Simulation summary

MACE-MPA-0 (machine-learned potential) run on ordered Ga0.5Al0.5Sb (P3m1, No. 156), neutral antisite Ga on the Sb sublattice (next to 3 Al and 1 Ga), 36-atom cell, from the pure elements finished: energy of formation = 1.19 eV
SevenNet-0 (machine-learned potential) run on FeMn (110) surface (P4/mmm, No. 123), 3.4 Å film finished: surface energy σ = 1.99 J m⁻²
GGA-PBE run on CTiW (P3m1, No. 156) finished: volume = 12.6 A^3/atom
GGA-PBEsol run on scheelite-type CaMoO4 (I41/a), (001) surface, 11.6 Å film finished: E_vac − E_CBM = 4.24 eV
GGA-PBEsol run on AuPd2 (Immm, No. 71), neutral antisite Pd on the Au sublattice, 27-atom cell finished: average outward movement of the atoms coordinating the defect site = -0.013 angstrom, maximum displacement of a host atom from its unrelaxed position = 0.015 angstrom
GGA-PBE run on HfO5W (Pmma, No. 51), neutral O self-interstitial, 28-atom cell, from the pure elements finished: energy of formation = 1.07 eV
GGA-PBE run on CoCuN4Sr4 (100) surface (C2/m, No. 12), 12.4 Å film finished: E_vac − E_CBM = 1.18 eV
PBEsol+D3(BJ) run on ordered Si1.5Ge1.5N4 (Pm, No. 6), neutral N monovacancy (site 2 of 8), 28-atom cell finished: total magnetization of the cell = 1 Bohr magnetons, largest atomic spin magnetic moment = 0.415 Bohr magnetons
vdW-DF-cx run on AlGaN6Sc4 (C2/m, No. 12) finished: theoretical energy band gap = 0.64 eV
GGA-PBEsol run on AlLu2O6Sc (R3, No. 146) finished: unit cell dimension a = 5.363 angstrom, unit-cell edge length c = 14.05 angstrom, mass per unit volume = 7.372 g/cm3, nearest-neighbor distance averaged over all atoms = 2.007 angstrom, Lu–neighbour distance averaged over the 6 closest atoms = 2.218 angstrom
DFT-LDA run on C2HfSi (11-20) surface (P6_3mc, No. 186), 5.0 Å film (remark: doubtful: it includes the strain energy of another functional's geometry) finished: surface energy σ = 2.09 J m⁻²
TPSS run on alpha-MgNa2Pb (10-10) surface, 4.5 Å film finished: E_vac − E_CBM = 2.46 eV
PET-OMat-S (machine-learned potential) run on Ta8Co3Ni (P422) finished: K_0 = 210 GPa
GGA-PBE run on GePtSiTi (010) surface (Pmc2_1, No. 26), 19.6 Å film finished: DOS within ~0.2 eV of E_F = 0.659 states/eV per atom
rev-vdW-DF2 run on MoSe2TaTe2 (P3m1, No. 156), under +1.2% of biaxial strain in the (0001) plane finished: DOS within ~0.4 eV of E_F = 0.416 states/eV per atom
GGA-PBEsol run on MgZn3O4 (R3m), (11-20) surface, 6.5 Å film finished: IP = 5.79 eV
PET-OMat-S (machine-learned potential) run on CoFeMnNi5 (P4/mmm, No. 123) finished: volume = 11.1 A^3/atom
GGA-PBEsol run on Ga3N8V3 (Pm, No. 6), neutral N monovacancy (site 5 of 8), 28-atom cell finished: total magnetization of the cell = 0.999 Bohr magnetons, largest atomic spin magnetic moment = 0.362 Bohr magnetons
GGA-PBEsol run on As2Cd2Sr (10-11) surface (P-3m1, No. 164), 10.2 Å film finished: E_vac − E_CBM = 3.31 eV
GGA-PBE run on CsKBr2, (11-20) film, about 7 Å thick, with Rb for the outermost Cs finished: IP = 5.58 eV
r²SCAN run on Ga3O7P (R3m, No. 160) finished: unit cell dimension a = 7.904 angstrom, unit-cell edge length c = 6.739 angstrom; vs lab value: a = 7.885, c = 6.727 Å (trigonal)
r²SCAN run on BBe2CsF2O3 (R32, No. 155), neutral F monovacancy, 36-atom cell, from the pure elements (remark: doubtful: it includes the strain energy of another functional's geometry) finished: energy of formation = 6.98 eV
PET-MAD-S 1.6 (machine-learned potential) run on calcium orthostannate (010) surface (Pbam, No. 55), 4.8 Å film finished: surface energy σ = 1.51 J m⁻²
GGA-PBEsol run on cubic niobium-tin, neutral antisite Sn on the Nb sublattice, 32-atom cell finished: DOS within ~0.4 eV of E_F = 0.841 states/eV per atom